gas-phase reaction MnCp(C2H4)(CO)2 → MnCp(CO)2 + C2H4 | a collision-limit estimate on ωB97M(2)//PBE0-D3(BJ) (remark: not checked against measurements; far from the other functionals; a ground state's spin is unsure) | log10 of an upper bound on the high-pressure rate constant in s⁻¹ (200 °C) -5.8 | log10 of an upper bound on the high-pressure rate constant in s⁻¹ (300 °C) -1.3 | log10 of an upper bound on the high-pressure rate constant in s⁻¹ (400 °C) 1.8
hexagonal Pt2Si3 (platinum silicide) (P63/mmc, #194) | r²SCAN+rVV10//rev-vdW-DF2 (remark: has imaginary modes) | harmonic enthalpy of formation at 298 K -0.526 eV/atom
SiHMe3 adsorbed on hydroxylated hexagonal La2O3(0001), with 10.0 OH per nm², molecularly adsorbed at 0.83 per nm² | HSE06-D3//r²SCAN+rVV10 (remark: not checked against measurements; one of several forms of this termination; the surface is metastable, as it has a lower form) | adsorption energy (negative if bound) -0.71 eV
C (Fd-3m), coherent twin boundary on (111), with 2×10²⁰ free electrons per cm³ | HSE06 on r²SCAN geometries (remark: not checked against measurements; the cell has little or no gap) | fault energy 140 mJ/m²